crystal, space group, case, method, remark, result
Ti₆ZnAs₂, P31m, "Vac_{As}×, supercell of 54 atoms", WC, -, N(E) within ~0.4 eV of EF 0.906 states/eV per atom
Mg2PtAg3O6, C2/m, "(100) surface, 7.6 Å film", mBEEF, -, N(E) within ~0.2 eV of EF 0.400 states/eV per atom
LuZn₁₂, C2/m, "In_{Zn} (10-fold site), substituted fraction x = 1/24", r2SCAN meta-GGA, -, substitution energy 0.83 eV
UB2C, R-3m, "N substituting for C, 1 in 6", MACE-MPA-0 (machine-learned potential), -, substitution energy -1.47 eV
Ca3TaN3, Cmcm, "neutral Ca vacancy (4-fold site), 28-atom cell, from the pure elements", vdW-DF3-opt1, doubtful: it includes the strain energy of another functional's geometry, energy of formation 4.51 eV
Pu₂TaRh₉, P3̄m1, -, r2SCAN meta-GGA, -, isotropic shear modulus μ (Hill approximation) 98.88 GPa; Hill Young's modulus EH 260.5 GPa; highest Gamma-point phonon wavenumber of the calculated cell 219.4 1/cm; VRH Poisson's ratio 0.317; aggregate compressional wave velocity VP 5.048 km/s; vt (polycrystal) 2.611 km/s
ordered In₀.₂Ga₀.₂Al₀.₆P, Imm2, -, sX-LDA, -, calculated minimum vertical band gap 1.886 eV
MgLa₂Au₃Ga₄, P4̄m2, "Vac_{Ga}× (site 3 of 3), supercell of 30 atoms", HSE06 hybrid DFT, -, N(E) within ~0.4 eV of EF 0.418 states/eV per atom
SrLa2, P-3m1, "(10-10) surface, 6.6 Å film", HSE06 hybrid DFT, -, calculated band gap 0.00 eV
Ti₂Co₆B, Fm3̄m, "(111) slab, 16.7 Å slab", r2SCAN meta-GGA, doubtful, magnetic moment per atom 0.38 μB/atom
InAl4P4As, R3m, "neutral In vacancy, 40-atom cell, from the pure elements", SevenNet-l3i5 (machine-learned potential), -, energy of formation 2.59 eV
ordered WS₀.₅Te₁.₅, Pm, -, DFT-LDA, -, N(E) within ~0.4 eV of EF 0.275 states/eV per atom
TaVCrC2, R3m, "(11-20) surface, 8.9 Å film", optPBE-vdW, -, calculated band gap 0.00 eV
La₈Sb₃As₂S₃, C2/m, -, MACE-MPA-0 (machine-learned potential), -, ΔHf -1.65 eV atom⁻¹
PdNi₄, I4/m, -, SevenNet-l3i5 (machine-learned potential), -, bulk modulus B0 190 GPa
Mn₂FeSn, F4̄3m, "(110) slab, 4.2 Å slab", DFT (PBEsol), -, N(E) within ~0.2 eV of EF 0.983 states/eV per atom; spin polarization P close to the Fermi level -29.14 %; largest atomic spin magnetic moment 3.494 μ_B
K₄CuAgSbBi, Cm, -, r2SCAN meta-GGA, -, harmonic average of the effective mass of holes over crystal directions 1.394 m_0; isotropic shear modulus μ (Hill approximation) 9.02 GPa; Hill Young's modulus EH 23.32 GPa; mixing enthalpy with respect to Amm2 K₄Cu₂SbBi and Amm2 K₄Ag₂SbBi 1.974 meV/atom; VRH Poisson's ratio 0.293; aggregate compressional wave velocity VP 2.773 km/s
ZrWMoN2, Cc, -, PET-MAD-S 1.6 (machine-learned potential), -, V/N 12.2 Å3/atom
Ta₂Nb₂Ru, I4/mmm, -, r2SCAN meta-GGA, -, calculated band gap 0.00 eV
CoPdNi2, P3m1, -, EAM (force field), without LO-TO splitting, maximum zone-center phonon frequency (no LO-TO splitting) 291 1/cm
Tl2HgBr4, C2/m, "(110) surface, 8.4 Å film", HSE06 hybrid DFT, -, electron affinity 3.06 eV
KLiO, Cmce, "(001) surface, 12.8 Å film", HSE06 hybrid DFT, -, VBM depth below vacuum 4.93 eV
Cr₄NiGaS₈, I4̄m2, "Bi_{S} (next to 3 Cr and 1 Ni), substituted fraction x = 1/16", DFT (PBEsol), -, a-axis length 6.921 Å; unit-cell parameter c 9.810 Å; mean dopant-site bond length (CN = 4) 2.608 Å; relative change in mean atomic volume 2.241 %
matlockite-type BaFI, P4/nmm, "(100) surface, 13.8 Å film", DFT-LDA, -, VBM depth below vacuum 5.38 eV
ScGeTe, P4/nmm, "(100) slab, 5.7 Å slab", r2SCAN meta-GGA, -, work function Φ 4.37 eV
Fe₂PdNi, I4/mmm, "(100) slab, 7.2 Å slab", MACE-MPA-0 (machine-learned potential), -, surface energy γ 2.00 J/m^2
BaZn2Bi2, I4/mmm, "(100) surface, 10.0 Å film", r2SCAN meta-GGA, -, calculated band gap 0.00 eV
CaWO₄, I4₁/amd, "(100) slab, 3.7 Å slab", r2SCAN meta-GGA, -, calculated band gap 5.21 eV
AuGaSe2, P42/m, -, EV93, -, conduction-band effective mass 0.91 m_0
Sn₂Si₄CGe₅, R3, "Vac_{Si}× (next to 4 Ge), 24-atom host supercell, chemical potentials taken from the elemental phases", BEEF-vdW, doubtful: it includes the strain energy of another functional's geometry, energy of formation 0.41 eV
L12 TaRh₃, -, "Sb_{Rh}, substituted fraction x = 1/24", r2SCAN+SOC, -, substitution energy 0.66 eV
AgBS2, -, "(100) film, about 13 Å thick (on the ordered crystal's own axes)", SCAN+rVV10, -, calculated band gap 1.68 eV